Calculated properties

Crystal  Symmetry  Case  Method  Remark  Result
amorphous InGaZnO4  -  Ga atom (bonded to 5 O; to 4 O without the defect; 3.48 Å from the defect) at an O vacancy (charge +2; the missing O was bonded to 1 In and 3 Zn; nearest metals Zn at 2.0 Å, In at 2.2 Å, Zn at 2.4 Å, Zn at 2.7 Å and Zn at 3.3 Å)  LAK on r2SCAN geometries  such values missed their lab check; a learned potential made the glass; includes a lasting rearrangement of the glass; the sign means little, as η is near 1  ⁷¹Ga QCC (C_Q) -16.1 MHz
the gas-phase ion-pair formation e⁻ + TeH(vinyl) → TeH⁻ + C2H3⁺ + e⁻  -  -  CCSD(T)//ωB97X-D3(BJ)  not checked against measurements  thermochemical reaction threshold ΔE(0 K) 9.18 eV
gas-phase reaction OCHNCO → HCO + NCO  -  -  a collision-limit estimate on ωB97M(2)//PBE0-D3(BJ) with Lindemann falloff  not checked against measurements  log10 of the upper-bound first-order rate constant (s⁻¹) at 300 °C under 100 Pa of N2 -19.5
Pt2Al3  No. 164  Al-rich by 0.2 at.%  r2SCAN + transition-state theory with r2SCAN vibrations  this method missed its lab check on diffusion in compounds; a lower path may exist  Arrhenius activation energy of the basal-plane mass-transport diffusion coefficient of complete formula units (not a tracer coefficient) at 300 °C 2.80 eV; log10 of the mass-transport (not tracer) diffusion coefficient of whole formula units in cm²/s at 100 °C in the basal plane -41.5; log10 of the mass-transport (not tracer) diffusion coefficient of whole formula units in cm²/s at 300 °C in the basal plane -28.3; log10 of the mass-transport (not tracer) diffusion coefficient of whole formula units in cm²/s at 400 °C in the basal plane -24.7; frequency factor for net diffusion of entire formula units perpendicular to the c axis (not tracer diffusion) 0.0002 cm²/s; activation volume of the effective mass-transport diffusion coefficient of complete formula units, non-tracer, ⊥ c 0.68 atomic volumes
wurtzite Al0.67Sc0.33N(0001) capacitor with short-circuited Pt(110) electrodes  -  sharp-interface monodomain model, 8 cation planes, ordered supercell with zigzag minority-cation chains, Pt (fcc, Fm-3m) strained to the film's in-plane cell  LDA on r2SCAN+rVV10 geometries  the same calculation in HSE06 missed its lab check; the electrode is strained by up to 6.5%  electron injection barrier at the electrode from which the polarization points away 1.61 eV; electron Schottky barrier height with polarization pointing toward the interface 1.46 eV; hole barrier height for polarization directed away from the interface 1.06 eV; p-type SBH (polarization into the interface) 1.21 eV
first intermediate in the aqueous cleavage of the Si-O bond of Si(C3H7)(OH)2-OSiH3 (a cluster model of a low-k film or a silane's monolayer) by HF  -  3 further explicit waters, etchant at 1 mol/L, associative path; at this point: adduct  B3LYP-D4/C-PCM  -  Si–O_LG distance (LG: leaving group) 1.823 Å; interatomic distance between Si and F in the new bond 1.768 Å; angle θ between the newly formed bond and the bond to the leaving group (LG) 174 deg
dissociation of adsorbed RuO2 into adsorbed RuO and adsorbed O on the Ru/Si-terminated (110) surface of CsCl-type RuSi  -  -  rev-vdW-DF2  this method missed its lab check; the barrier may be too low, as DFT didn't follow the whole path; the barrier may be far too high, as the path may not begin at the reactant's lowest pose  transition-state level on the energy profile, with the gas-phase reactant as zero -3.55 eV
the Σ5 (210)[001] symmetric tilt grain boundary in fluorite CoSi2  -  -  PBEsol + Landauer transport  the same calculation in r2SCAN missed its lab check on pure metals' clean boundaries; a lower structure may exist; its magnetic state is unsure  area-specific resistance 4.88 fΩ m²; mean reflection coefficient for electrons 79.8 %; Landauer conductance per unit cross-sectional area 0.1635 ×10¹⁵ S/m²
gas-phase insertion TiCpCl3 + SiCl2 → Ti(SiCl3)CpCl2  -  -  PW6B95-D3(BJ)//ωB97X-D3(BJ)  the same calculation in ωB97M-V missed its lab check on activation energies  enthalpic barrier at 298 K from infinitely separated reactants along the singlet reaction path -21.9 kJ mol⁻¹
gas-phase reaction SnMe3(SiMe3) → SnMe3 + SiMe3  -  -  a collision-limit estimate on CCSD(T)//PBE0-D3(BJ)  not checked against measurements  common logarithm of an upper bound on the high-pressure-limit rate constant in s⁻¹ at 200 °C -12.9; common logarithm of an upper bound on the high-pressure-limit rate constant in s⁻¹ at 300 °C -7.4; common logarithm of an upper bound on the high-pressure-limit rate constant in s⁻¹ at 400 °C -3.5
aqueous conversion of [Mn(HPO4)(H2O)5] (octahedral, sextet, ligand bound by 1 phosphoryl O, protonated at phosphoryl O) to [Mn(HPO4)(H2O)4] (octahedral, sextet, ligand bound by 2 phosphoryl O, protonated at phosphoryl O)  -  balanced by liquid water; ligand, in any protonation state: phosphate  LC-ωPBE-D3(BJ)/SMD//B3LYP-D4 with no outer waters  not checked against measurements  standard-state Gibbs free energy change (25 °C) 4.5 kJ mol⁻¹
clean (0001) facet of Ru  -  reaction Hf(MeCp)2Me(OMe) → Hf(MeCp)2(OMe)* + Me* (Hf(MeCp)2Me(OMe) = methoxo(methyl)bis(methylcyclopentadienyl)hafnium) at a full inhibitor layer of ethanol (bound by EtOH → C2H5O* + ½ H2; 5.7 per nm²), 10 Pa gas pressure, 1.57 nm² cell  transition-state theory on optB88-vdW//r2SCAN+rVV10  not checked against measurements; an unconfirmed saddle; the inhibitors move aside, over an unknown barrier; with estimated vibrations  log10 of the rate constant from the adsorbed state in s⁻¹ at 250 °C -12.4